With r2SCAN, we obtain for the W_Hf-Si_Hf complex in baddeleyite-type HfO2 (charge +1, C1 symmetry, local vibrational mode: the highest of 2, mainly a stretch of O-Si) (remark: its lab check passed, but had no case like this) a harmonic vibrational frequency of 949 cm⁻¹, a harmonic vibrational frequency with silicon-30 substituted for the defect's silicon-28 atom of 943 cm⁻¹ and a ¹⁸O-labelled mode wavenumber in the harmonic approximation (label replacing one ¹⁶O at 1.64 Å from the Si of the defect) of 910 cm⁻¹.

With RPBE//rev-vdW-DF2, we obtain for the reaction 1/2 [RhCl(PF3)2]2(g) + 1/4 CH3OH(g) → Rh(s) + 2 PF3(g) + 1/4 CO(g) + HCl(g) (remark: this method missed its lab check, putting depositions too far uphill) a reaction energy (electronic) of 1.27 eV, a Gibbs reaction energy at 200 °C, all gases at 1 bar each of -0.83 eV, a Gibbs reaction energy at 300 °C, all gases at 1 bar each of -1.22 eV and a Gibbs reaction energy at 400 °C, all gases at 1 bar each of -1.59 eV.

Calculations on the reaction 40/13 ZrAl3(s) + Zr(N(CH3)2)4(g) → 17/13 Al4C3(s) + 4 AlN(s) + 53/13 ZrC(s) + 12 H2(g) with r2SCAN+rVV10//rev-vdW-DF2 (remark: this method missed its lab check, putting depositions too far uphill) yield a reaction energy (electronic) of -10.88 eV, a Gibbs reaction energy at 200 °C, all gases at 1 bar each of -18.72 eV, a Gibbs reaction energy at 300 °C, all gases at 1 bar each of -19.79 eV and a Gibbs reaction energy at 400 °C, all gases at 1 bar each of -20.89 eV.

With r2SCAN molecular dynamics, we obtain for a primary knock-on antimony atom in GaSb in No. 216 (bonded to 4 Ga, 144-atom cell at 0 K, kicked about 3° off [100], 52° from pointing at a bonded neighbour, on a line that passes 2.0 Å from the Ga atom 4.7 Å ahead) (remark: not checked against measurements; the atoms were still rearranging at a trajectory's end; from the kinematics of one head-on collision with a free atom) a threshold H ion energy for any lasting displacement damage of 384 eV, a threshold He ion energy for any lasting displacement damage of 101 eV, a threshold B ion energy for any lasting displacement damage of 41.7 eV, a threshold F ion energy for any lasting displacement damage of 26.8 eV, a threshold Ar ion energy for any lasting displacement damage of 16.8 eV and a threshold As ion energy for any lasting displacement damage of 13.3 eV.

With r2SCAN ΔSCF on HSE06 geometries, we obtain for an added C atom (bonded to 4 C at 1.65 to 1.67 Å; 6.8 Å into the 4H-SiC from the interface) at C on Si's site (charge 0; 6.8 Å into the 4H-SiC from the interface) in a stack of nitrided SiO2 on 4H-SiC(11-20) (remark: atoms' shifts narrowly missed their lab check; one small model of the interface) a C 1s BE shift (reference: mean peak position inside defect-free 4H-SiC) of 3.36 eV.

With ωB97X-D3(BJ), we obtain for the transition state of the gas-phase ligand exchange Rh(acac)(cod) + AlCl3 → Rh(cod)Cl + Al(acac)Cl2 (singlet path, step 1 of 2; acac: acetylacetonate, cod: 1,5-cyclooctadiene) an Al–O separation for the bond created by the reaction of 2.09 Å and a Mayer bond order of the Al–O bond formed in the reaction of 0.49.

Calculations on a single Na adatom on Ti(0001) with r2SCAN+rVV10 (remark: this method missed its lab check on barriers; a barrier under about 0.01 eV isn't resolved) yield a minimum activation energy for surface diffusion by hopping of 0.006 eV.

Calculations on the band of the Si-O stretch of O bonded to Mo and Si (mixed with the Mo-O stretch of O bonded to Mo and Si; one mode per cell) at the reacting site after the step O-MoCl4* + NH3 → O-MoCl3(NH2)* + HCl (earlier: MoCl5 binds at O-H and loses Cl as HCl) on hydroxylated (101) face of α-cristobalite SiO2 with 4.9 OH nm⁻² present as single silanols (1.6 nm² cell) with r2SCAN+rVV10 (remark: not checked against measurements; the product may have lower forms) yield an absolute IR intensity A per cell (E-field perpendicular to the surface) of 360 km/mol.

Calculations on the third intermediate in the aqueous cleavage of the Si-Si bond of SiHF-Si on an edge of a ten-atom cage cut from silicon and capped with H, as on a (100) face (a cluster model of silicon) by F⁻ with NH4⁺ (3 further explicit waters, etchant at 1 mol/L, its parts already together, associative path; at this point: with the bond broken and a new group on the center) with ωB97M-V/SMD//B3LYP-D4 yield an IAO atomic charge at the Si centre of 1.32 e, an IAO charge q(Si) of the leaving atom of -0.43 e and a Wiberg bond order (WBO) of the new silicon–oxygen bond of 0.34.

Calculations on the Ga_i defect in GaP (net spin 1 μB at charge 0 and 0 μB at charge -1) with HISS (remark: one charge is never the lowest (negative U); the carrier changes its orbital on the way; such barriers missed their lab check, and real ones can be far lower) yield an Eb,n (classical, CC diagram, q = 0 before capture) of 0.07 eV, an electron capture barrier from Marcus theory (initial charge state 0) of 0.08 eV and a Marcus barrier for hole capture in charge state -1 of 2.14 eV.

Calculations on Ta on the Sc site at the Σ3 (112)[1-10] symmetric tilt GB in L1_2 Al3Sc (0.61 solute atoms per nm²) with r2SCAN (remark: not checked against measurements) yield an E_seg at the most stable site vs. the same site type in bulk Al3Sc (negative if bound) of -0.69 eV.

Calculations on interstitial O atom in the vicinity of the SiO2/Si3N4 interface (0.5 Å into the amorphous SiO2 from interface 2, bonded to 2 Si at charge +2, bonded to 2 Si at charge -2) with HSE06 (remark: one site in one model; includes a wider rearrangement of the stack; the defect moves or rebonds away from this site; not converged with the cell's size; this method missed its lab check) yield a U_eff (q = +1) of 1.03 eV.

With HSE06 on r2SCAN geometries, we obtain for an In atom (with a share of the trapped electrons; neighbours O at 2.05, 2.20, 2.28 and 2.52 Å; nearest metal In at 2.97 Å; 1.61 Å from the defect) at an O vacancy with one H 4.1 Å away (charge -1; as H on metal; the missing O was bonded to 1 In and 2 Ga; the metals nearest to the vacant site are In at 1.6 Å, In at 1.6 Å, In at 2.9 Å, In at 3.2 Å and Ga at 3.5 Å) in amorphous In-Ga-O with In:Ga = 2:1 (remark: such values missed their lab check, which had only other elements; a learned potential made the glass; metals trap two of the electrons, and in HSE06 such forms are almost never as stable as charge +1) an indium-115 quadrupolar coupling C_Q of -438 MHz and an EFG asymmetry parameter η of 0.50.

Calculations on an H on metal at an O vacancy holding one H (charge +1) in amorphous Ga2O3 with r2SCAN (remark: such values missed their lab check, which had only other elements; a learned potential made the glass; some sites include a lasting rearrangement of the glass) yield a ²H C_Q magnitude (mean of 24 sites) of 0.074 MHz, a lowest absolute value of C_Q(²H) across 24 sites of 0.050 MHz, a max abs(C_Q) for ²H over 24 sites of 0.094 MHz, a 1σ dispersion in the magnitude of C_Q (e²qQ/h) for ²H over 24 sites of 0.011 MHz, a site-averaged ²H quadrupolar coupling magnitude abs(C_Q) over 8 sites bonded to 1 Ga of 0.078 MHz and a site-averaged ²H quadrupolar coupling magnitude abs(C_Q) over 15 sites bonded to 2 Ga of 0.072 MHz.

With r2SCAN, we obtain for interstitial F in amorphous Ga-Zn oxide (Ga:Zn = 5:1) (mean over sites) (remark: a learned potential made the glass; not checked against measurements; a lower hop is often missed; one hop doesn't show how mobile it is) a minimum migration barrier for a single F hop in the -1 charge state of 0.85 eV.

Calculations on C at a vacancy of Pd near Pd on Al's site in Al3Pd2 in No. 164 (replacing one 2d Al atom) with RPBE + defect scattering theory (remark: not checked against measurements; less reliable, as a host atom has left its site) yield an average residual resistivity per at.% over crystal directions, dilute limit of 39.9 μΩ cm per at.%.

With PBEsol on r2SCAN+rVV10 geometries, we obtain for a free-standing (100) film of 6 cation layers cut from polar orthorhombic (Pca21) Hf0.5Zr0.5O2 (polar axis c, Hf and Zr in alternate planes, 1×2 cell, bare, doped with 1 Y for Hf and 1 interstitial H per 51 Å² cell, dopants in the second cation layer at the face with the lower vacuum level before doping) (remark: the same calculation in r2SCAN+rVV10 missed its lab check; includes a move of the H to the surface; the doped film is only metastable with the dopants in the middle) a segregation energy relative to the middle of the film (negative = favorable) of -1.045 eV per Y.

Calculations on the gas-phase dissociative electron attachment e⁻ + SeMe(tBu) → Se(tBu)⁻ + CH3 with ωB97M-V//ωB97X-D3(BJ) (remark: not checked against measurements) yield a thermodynamic threshold energy at 0 K of 0.79 eV.

With r2SCAN+rVV10, we obtain for the ligand transfer F* + SiH2Cl2 → Cl* + SiH2FCl, which hands Cl to a top Al atom (originally bonded to 3 O and 3 F) on fluorinated α-Al2O3 (0001) surface with an F coverage of 15.3 nm⁻² (1.37 nm² cell) a QTAIM charge of the reacting F atom in the transition state of -0.93 e, a QTAIM charge of the reacting Si atom in the transition state of 2.92 e and a QTAIM charge of the reacting Cl atom in the transition state of -0.74 e.

Calculations on Co substituting for Ni at the Σ7 (321)[-111] symmetric tilt grain boundary in CsCl-type NiAl (3.26 solute atoms per nm²) with LDA + Landauer transport (remark: the same calculation in r2SCAN missed its lab check on pure metals' clean boundaries; what a magnetic solute adds depends strongly on the functional; the functionals differ on the solute's moment; may not be converged; its magnetic state is unsure) yield a spin-up RA product of 1.78 fΩ m² and a spin-down RA product of 1.78 fΩ m².

Calculations on the Cu_Mg defect in ZnMgO2 in No. 26 (an ordered alloy) with DD-RSH-CAM (remark: this method missed its lab check on levels) yield a no-phonon line energy for electron trapping by the defect in charge state +1 of 4.38 eV, a dFC (electron capture, initial charge state +1) of 1.16 eV, an average phonon energy for electron capture in charge state +1 of 76 meV, a lower bound on the Huang–Rhys factor S for electron capture in charge state +1 of 15.4, a classical NMP barrier (e⁻ capture, initial charge state +1) of 2.22 eV and an emission maximum assuming radiative electron capture by a center of charge +1 of 3.21 eV.

Calculations on N_O near the a-SiO2/a-InGaZnO4 interface (6.5 Å into the amorphous InGaZnO4 from interface 1) with HISS (remark: one site in one model; a metastable level in HSE06; the same calculation in HSE06 missed its lab check) yield a thermodynamic transition level ε(0/-1) relative to the valence band maximum of amorphous InGaZnO4 of 2.45 eV.

With r2SCAN, we obtain for magnesium at the coincidence interface of iridium (111) with silicon-terminated 3C-SiC(111) (one solute atom per 0.77 nm², matched at 4:3 surface cells, rotated by 30°, SiC strained by 1.9% and 1.9%) (remark: not checked against measurements; an idealized interface, with no sites tried inside the SiC; the conductor would break within itself first) a solute segregation energy to the free Ir fracture surface relative to a substitutional site in bulk Ir (negative if bound) of -0.68 eV.

Calculations on a single Cl adatom on bare TiC(100) with r2SCAN+rVV10 yield a closest Ti separation at the diffusion saddle point (lowest-barrier hop) of 2.50 Å, an adatom z coordinate at the saddle point of the easiest hop, with the clean surface's topmost atom at z = 0 of 2.21 Å, a Bader charge at the transition state of the lowest-barrier hop of -0.65 e and a magnitude of the Hirshfeld atomic spin population N↑ − N↓ of the adatom at the easiest hop's saddle point of 0.00 μ_B.

With HSE06, we obtain for the H_i-As_N complex in GaN (charge 0, spin 1/2, about Cs symmetry, nucleus: N with 4 Ga at 1.93 to 1.95 Å, 4.75 Å from the atom with the most spin, mean of 2 alike) (remark: this charge is never the stable one) a ¹⁴N Fermi contact hyperfine constant of 5.19 MHz, a dipolar hyperfine coupling T of ¹⁴N (A∥ = A_iso + 2T) of 0.39 MHz, a ¹⁴N nuclear quadrupole coupling constant of -0.38 MHz, an EFG asymmetry parameter η of 0.66, a ∫(ρ↑ − ρ↓) dV over the atom's Voronoi cell of 0.009 electrons and an atomic s spin population ρs (PAW sphere) of 0.002 electrons.

Calculations on a free-standing wurtzite (P6_3mc) AlN(0001) slab with 7 cation layers (2×2 cell, with 3 × (OH⁻ added on the positive face and H⁺ added on the negative face), doped with 1 Sc for Al per 33 Å² cell, dopants in the middle layers) with r2SCAN on r2SCAN+rVV10 geometries (remark: not checked against measurements) yield a solution energy (taking up rock-salt ScN and giving off wurtzite AlN) of 1.436 eV per Sc.

With B3LYP-D4/C-PCM, we obtain for the second intermediate in the aqueous cleavage of the Si-Si bond of SiH2(NH2)-SiH3 (a cluster model of silicon-rich nitride) by HF (3 further explicit waters, etchant at 1 mol/L, associative path; at this point: adduct) a silicon–silicon separation along the bond to the leaving group of 2.430 Å.

With HSE06 at r2SCAN's lattice, we obtain for Mg on Si's site next to Si on C's site in 4H-SiC in P63mc (4H polytype, charge +3, Cs symmetry) an interatomic distance d_Si–C from the defect Si, averaged over 3 adjacent C atoms of 1.843 Å.

Calculations on Al/Ru-terminated RuAl(110) with adsorbed AlH(CH3)2 with rev-vdW-DF2 (remark: some starts fell apart, so it may be short-lived) yield a change in zero-point vibrational energy (ZPVE) upon adsorption of 0.04 eV, a q_ads (Bader) of 0.41 e, an adsorbate-induced work function change, one adsorbate per 1.01 nm² of -0.29 eV and a highest harmonic wavenumber of the adsorbate of 3022 cm⁻¹.

Calculations on layered hexagonal AlN (layers constrained to be planar) co-doped with 8.33% Si on the cation sublattice and 8.33% C on the anion sublattice (stress-free, one quasi-random Al44Si4C4N44 cell) with r2SCAN+rVV10 (remark: not checked against measurements) yield a lattice parameter a of 3.277 Å and a c of 4.182 Å.

Calculations on Fe(C2H4NO2)(H2O)4+ + C2H4NO2- = Fe(C2H4NO2)2(H2O)2 + 2 H2O (in aqueous solution) (ligand, in any protonation state: glycinate) with ωB97M-V/C-PCM//B3LYP-D4 with no outer waters (remark: the same calculation in ωB97M-V/SMD missed its lab check) yield a log₁₀ K_bind (25 °C) of 12.7.

Calculations on the surface step with line direction [3-31] on the (110) plane of WSi2 (C11b structure, unreconstructed, one layer high, from the vicinal (5 4 -3) surface with terraces 10.2 Å wide) with LDA on rescaled PBEsol geometries (remark: rough, as it depends on the slab's thickness; such dipoles came out smaller than the few measured ones) yield an electric dipole moment of one repeat length of step (positive for work function change ΔΦ < 0) of 0.023 D.